Simulation summary

r2SCAN+rVV10 predicts that a freestanding HfO2 membrane with (011) faces and 4 cation layers, derived from the polar oIII polymorph (Pca2_1) (polar axis c, with 1 × (F⁻ added on the positive face and O replaced by F on the negative face) per 37 Å² cell) (remark: not checked against measurements) has a mean M–(μ_2-F) bond distance on the face with negative bound charge of 2.19 Å, a Bader charge averaged over F atoms bound to 2 cations on the face with negative polarization charge of -0.78 e, a mean M–(μ_2-O) bond distance on the face with negative bound charge of 2.00 Å, a Bader charge averaged over O atoms bound to 2 cations on the face with negative polarization charge of -1.26 e, a mean M–(μ_3-O) bond distance on the face with negative bound charge of 2.11 Å and a Bader charge averaged over O atoms bound to 3 cations on the face with negative polarization charge of -1.30 e.
r2SCAN+rVV10 predicts that a t-ZrO2 (001) slab in vacuum (P42/nmc, 6 cation layers) (indexed on a 3.6 × 3.6 × 5.2 Å cell, with 2 × (O replaced by 2 F) on each face per 26 Å² cell) (remark: not checked against measurements; it may have no barrier to the lower form; only metastable) has an avg. F bond length (F CN = 2, lower-E_vac side) of 2.11 Å, an average net charge from Bader partitioning for fluorine bonded to 2 cations at the surface with the lower vacuum energy level of -0.75 e, an avg. O bond length (O CN = 2, lower-E_vac side) of 1.94 Å and an average net charge from Bader partitioning for oxygen bonded to 2 cations at the surface with the lower vacuum energy level of -1.15 e.